PBEsol+D3(BJ) gives a two-dimensional (2D) nanosheet of Se3 Sn2 (R-3m, no. 166) (3L) an electronic DOS in a window of about ±0.2 eV centered on the Fermi energy of 0.397 states/eV per atom.

r2SCAN+rVV10 gives Ni2 Pt1 Zn3 Zr3 (P-62m, no. 189) an electronic DOS in a window of about ±0.2 eV centered on the Fermi energy of 0.651 states/eV per atom.

DFT-r2SCAN predicts that Ta4 W1(100) surface (I4/m, no. 87) (3.6 Å thick film) has an electronic DOS in a window of about ±0.2 eV centered on the Fermi energy of 1.264 states/eV per atom.

DFT-r2SCAN predicts that Al2 La1 Ni1 Rh1 (P4/nmm, no. 129) has an electronic DOS in a window of about ±0.2 eV centered on the Fermi energy of 0.581 states/eV per atom.